Cs2WBr6 (cesium hexabromotungstate(IV)) [Fm-3m], (110)-oriented surface, 11.2 Å film by AM05 -> DOS within ~0.2 eV of E_F 1.445 states/eV per atom
FeCo2Pt3Ni2(110) [P4mm], 5.7 Å film by r2SCAN meta-GGA -> DOS within ~0.2 eV of E_F 0.776 states/eV per atom, spin polarization around the Fermi energy -62.06 %, largest local spin magnetic moment μ_spin 3.269 Bohr magnetons
Ba4Au3 [R-3m] by r2SCAN meta-GGA -> DOS within ~0.2 eV of E_F 0.774 states/eV per atom
Mn4ZnGaC2(11-20) [P-6m2], 4.3 Å film by BEEF-vdW -> DOS within ~0.2 eV of E_F 0.583 states/eV per atom, spin polarization around the Fermi energy -18.43 %, largest local spin magnetic moment μ_spin 2.802 Bohr magnetons